Task: estimate the PET-OMat-S (machine-learned potential) result for orthorhombic ZrTiGe<sub>2</sub>O<sub>8</sub> in Immm (at 5 GPa) (remark: without LO-TO splitting).
Answer: top optical phonon 808 cm⁻¹

Task: estimate the DFT-LDA result for D022 VAl3 in I4/mmm (-0.5% biaxial strain in the (110) plane) (remark: without LO-TO splitting).
Answer: top optical phonon 406 cm⁻¹

Task: estimate the hybrid DFT (HSE06) result for hexagonal Cs<sub>2</sub>AgAuTe<sub>2</sub> in P-6m2 (remark: without LO-TO splitting).
Answer: top optical phonon 137 cm⁻¹

Task: estimate the DFT (r2SCAN) result for La2PdIrAl4 in Amm2 (remark: without LO-TO splitting).
Answer: top optical phonon 346 cm⁻¹

Task: estimate the DFT (r2SCAN) result for rhombohedral In<sub>5</sub>PSb<sub>4</sub> in R3m (-1.5% biaxial strain in the (0001) plane) (remark: without LO-TO splitting).
Answer: top optical phonon 300 cm⁻¹

Task: estimate the EAM (force field) result for cubic FeCoAl<sub>2</sub> in Fm-3m (at 5 GPa) (remark: without LO-TO splitting).
Answer: top optical phonon 309 cm⁻¹

Q: What does GFN1-xTB (tight binding) give for trigonal Sn<sub>6</sub>SiC in P3m1 (remark: without LO-TO splitting)?
A: The top optical phonon is 534 cm⁻¹.

Task: estimate the DFT (PBEsol) result for orthorhombic Ba<sub>2</sub>Br<sub>5</sub> in Ibam (-1.5% biaxial strain in the (001) plane) (remark: without LO-TO splitting).
Answer: top optical phonon 152 cm⁻¹

Q: What does DFT (r2SCAN) give for orthorhombic ZrTa<sub>2</sub>C in Cmmm (remark: without LO-TO splitting)?
A: The top optical phonon is 736 cm⁻¹.

Q: What does vdW-DF2 give for trigonal Rb<sub>2</sub>PdF<sub>6</sub> in P-3m1 (remark: without LO-TO splitting)?
A: The top optical phonon is 524 cm⁻¹.

Task: estimate the DFT (PBEsol) result for Ag2ZnGeTe4 in I-42m (remark: without LO-TO splitting).
Answer: top optical phonon 216 cm⁻¹

Q: What does DFT (r2SCAN) give for Ti2PtAl3 in R-3m (remark: doubtful: a missing or small moment may come from starting with too little spin, or none; without LO-TO splitting)?
A: The top optical phonon is 544 cm⁻¹.

Q: What does DFT (r2SCAN) give for tetragonal MgCN<sub>2</sub> (magnesium carbodiimide) in I-42d (remark: without LO-TO splitting)?
A: The top optical phonon is 2123 cm⁻¹.

Task: estimate the DFT (r2SCAN) result for orthorhombic Sn<sub>3</sub>SiO<sub>8</sub> in Cmmm (remark: without LO-TO splitting).
Answer: top optical phonon 812 cm⁻¹

Task: estimate the DFT (r2SCAN) result for VPt2Ni2 in C2/m (remark: without LO-TO splitting).
Answer: top optical phonon 242 cm⁻¹

Q: What does DFT (r2SCAN) give for Al3GaC2O2 in Fmm2 (-0.8% uniaxial strain along [010]) (remark: without LO-TO splitting)?
A: The top optical phonon is 825 cm⁻¹.